With DFT (r2SCAN), we obtain for C_N substitutional defect at the interface between Pd(001) and GaN(0001) (sheet concentration of 1.42×10¹⁴ atoms/cm²) (remark: a lone dopant may differ; an idealized interface; this method failed its lab check on Si and Ge) an energy relative to the main interface site (in place of N, in the interior of GaN) of 1.07 eV, an energy relative to the main interface site (in place of N, in the sixth atomic layer of GaN) of 0.94 eV, an energy relative to the main interface site (in place of N, in the fourth atomic layer of GaN) of 0.71 eV and an energy relative to the main interface site (in place of N, in the second atomic layer of GaN) of 0.00 eV.

Calculations on an interfacial Sn impurity occupying the Al, Ga or In site in the In$_{0.5}$Al$_{0.5}$P-on-In$_{0.5}$Ga$_{0.5}$P(001) heterostructure (sheet concentration of 1.55×10¹⁴ atoms/cm²) with hybrid DFT (HSE06) yield an energy relative to the main interface site (in place of Ga, in the interior of In0.5Ga0.5P) of -0.02 eV, an energy relative to the main interface site (in place of Ga, in the fourth atomic layer of In0.5Ga0.5P) of 0.01 eV, an energy relative to the main interface site (in place of Ga, in the second atomic layer of In0.5Ga0.5P) of 0.00 eV and an energy relative to the main interface site (in place of In, in the interior of In0.5Al0.5P) of 0.00 eV.

With hybrid DFT (HSE06), we obtain for Sb_As at the interface of Al(001) with As-terminated GaAs(001) (sheet concentration of 1.56×10¹⁴ atoms/cm²) (remark: an idealized interface; the same calculation in r2SCAN failed its lab check on Si and Ge) an energy relative to the main interface site (in place of As, in the interior of GaAs) of 0.07 eV, an energy relative to the main interface site (in place of As, in the third atomic layer of GaAs) of 0.06 eV and an energy relative to the main interface site (in place of As, in the first atomic layer of GaAs) of 0.00 eV.

Calculations on In in place of Si at the interface of SiO2 on Si(110), abrupt model (1.59×10¹⁴ per cm²) with DFT (r2SCAN) (remark: energies inside the insulator are largely the cost of charging the slab; an idealized interface; this method failed its lab check) yield an energy relative to the main interface site (as an interstitial, in the interior of SiO2) of 1.03 eV.

With DFT (r2SCAN), we obtain for Pd(001)/GaAs(001) interface with Sb on the As site (sheet concentration of 1.56×10¹⁴ atoms/cm²) (remark: an idealized interface; this method failed its lab check on Si and Ge) an energy relative to the main interface site (in place of As, in the interior of GaAs) of 0.25 eV, an energy relative to the main interface site (in place of As, in the eighth atomic layer of GaAs) of 0.25 eV, an energy relative to the main interface site (in place of As, in the fourth atomic layer of GaAs) of 0.22 eV and an energy relative to the main interface site (in place of As, in the second atomic layer of GaAs) of 0.00 eV.

With DFT (r2SCAN), we obtain for Si→Bi substitution at the NiSi(001)/Si(001) junction interface (sheet concentration of 1.12×10¹⁴ atoms/cm²) (remark: the contact is strongly strained; a lone dopant may differ; an idealized interface; this method failed its lab check) an energy relative to the main interface site (in place of Si, in the interior of Si) of 1.43 eV, an energy relative to the main interface site (in place of Si, in the seventh atomic layer of Si) of 1.19 eV, an energy relative to the main interface site (in place of Si, in the third atomic layer of Si) of 0.52 eV, an energy relative to the main interface site (in place of Si, in the second atomic layer of Si) of 0.07 eV, an energy relative to the main interface site (in place of Si, in the first atomic layer of Si) of 0.00 eV and an energy relative to the main interface site (in place of Si, in the second atomic layer of NiSi) of 0.07 eV.

Calculations on B in place of Si at the interface of PtSi(110) on Si(111) (1.3×10¹⁴ per cm²) with DFT (r2SCAN) (remark: an idealized interface; this method failed its lab check) yield an energy relative to the main interface site (in place of Si, in the interior of Si) of 0.81 eV, an energy relative to the main interface site (in place of Si, in the sixth atomic layer of Si) of 0.71 eV, an energy relative to the main interface site (in place of Si, in the third atomic layer of Si) of 0.49 eV, an energy relative to the main interface site (in place of Si, in the second atomic layer of Si) of 0.36 eV, an energy relative to the main interface site (in place of Si, in the first atomic layer of Si) of 0.00 eV and an energy relative to the main interface site (in place of Si, in the first atomic layer of PtSi) of 0.22 eV.

Calculations on interfacial H interstitial in the C49-TiSi$_{2}$(131)/Si(111) contact (sheet concentration of 1.3×10¹⁴ atoms/cm²) with DFT (r2SCAN) (remark: an idealized interface; this method failed its lab check) yield an energy relative to the main interface site (as an interstitial, in the interior of Si) of 1.65 eV, an energy relative to the main interface site (as an interstitial, in the interface) of 0.00 eV, an energy relative to the main interface site (as an interstitial, in the interior of C49-TiSi2) of 1.16 eV and an energy relative to the main interface site (in place of Si, in the interior of C49-TiSi2) of 1.17 eV.

With DFT (r2SCAN), we obtain for interstitial iron at a graded SiO$_{2}$/Si(110) interface (sheet concentration of 1.59×10¹⁴ atoms/cm²) (remark: energies inside the insulator are largely the cost of charging the slab; an idealized interface; this method failed its lab check) an energy relative to the main interface site (as an interstitial, in the interior of Si) of -0.02 eV, an energy relative to the main interface site (as an interstitial, in the interface) of 0.00 eV, an energy relative to the main interface site (in place of O, in the interior of SiO2) of 2.18 eV and an energy relative to the main interface site (as an interstitial, in the interior of SiO2) of 2.95 eV.

With DFT (r2SCAN), we obtain for Ga in place of Si at the interface of CoSi2(111) on Si(111), type B (1.95×10¹⁴ per cm²) (remark: the contact is strongly strained; an idealized interface; this method failed its lab check) an energy relative to the main interface site (in place of Si, in the third atomic layer of CoSi2) of 0.41 eV, an energy relative to the main interface site (in place of Co, in the interior of CoSi2) of 0.74 eV and an energy relative to the main interface site (in place of Si, in the interior of CoSi2) of 0.60 eV.

Calculations on Si→Se substitution at the NiSi$_{2}$(110)/Si(110) junction interface (sheet concentration of 1.59×10¹⁴ atoms/cm²) with hybrid DFT (HSE06) (remark: an idealized interface; the same calculation in r2SCAN failed its lab check) yield an energy relative to the main interface site (in place of Si, in the interior of Si) of 1.37 eV, an energy relative to the main interface site (in place of Si, in the third atomic layer of Si) of 1.10 eV, an energy relative to the main interface site (in place of Si, in the first atomic layer of Si) of 0.00 eV and an energy relative to the main interface site (in place of Si, in the interior of NiSi2) of 1.17 eV.

Calculations on P in place of Ge or Si at the interface of Si0.5Ge0.5 on Si(110) (1.19×10¹⁴ per cm²) with DFT (r2SCAN) (remark: the alloy is an ordered stand-in) yield an energy relative to the main interface site (in place of Si, in the interior of Si0.5Ge0.5) of 0.08 eV.

With hybrid DFT (HSE06), we obtain for Al- or Ga-site Mg at the Al$_{0.5}$Ga$_{0.5}$As-on-GaAs(001) interface (sheet concentration of 1.56×10¹⁴ atoms/cm²) an energy relative to the main interface site (in place of Ga, in the interior of GaAs) of -0.02 eV, an energy relative to the main interface site (in place of Ga, in the second atomic layer of GaAs) of 0.01 eV, an energy relative to the main interface site (in place of Ga, in the first atomic layer of Al0.5Ga0.5As) of 0.00 eV and an energy relative to the main interface site (in place of Ga, in the interior of Al0.5Ga0.5As) of 0.04 eV.

Calculations on the Al$_{0.25}$Ga$_{0.75}$As/GaAs(001) heterojunction with an interfacial P_As defect (sheet concentration of 1.56×10¹⁴ atoms/cm²) with DFT (r2SCAN) yield an energy relative to the main interface site (in place of As, in the interior of GaAs) of 0.03 eV, an energy relative to the main interface site (in place of As, in the eighth atomic layer of GaAs) of 0.03 eV, an energy relative to the main interface site (in place of As, in the fourth atomic layer of GaAs) of 0.03 eV, an energy relative to the main interface site (in place of As, in the second atomic layer of GaAs) of 0.03 eV, an energy relative to the main interface site (in place of As, in the first atomic layer of Al0.25Ga0.75As) of 0.00 eV and an energy relative to the main interface site (in place of As, in the interior of Al0.25Ga0.75As) of 0.00 eV.

With hybrid DFT (HSE06), we obtain for Pt-for-Ni substitution at the NiSi$_{0.5}$Ge$_{0.5}$(10-1)/Si$_{0.5}$Ge$_{0.5}$(111) interface (sheet concentration of 1.88×10¹⁴ atoms/cm²) (remark: an idealized interface; the same calculation in r2SCAN failed its lab check) an energy relative to the main interface site (as an interstitial, in the interface) of 0.01 eV, an energy relative to the main interface site (in place of Ni, in the second atomic layer of NiSi0.5Ge0.5) of 0.00 eV and an energy relative to the main interface site (in place of Ni, in the interior of NiSi0.5Ge0.5) of 0.25 eV.

Calculations on Fe in place of Al or Ga at the interface of Al0.5Ga0.5As on GaAs(001) (1.56×10¹⁴ per cm²) with DFT (r2SCAN) yield an energy relative to the main interface site (in place of Al, in the interior of Al0.5Ga0.5As) of 0.03 eV and an energy relative to the main interface site (in place of Ga, in the interior of Al0.5Ga0.5As) of 0.01 eV.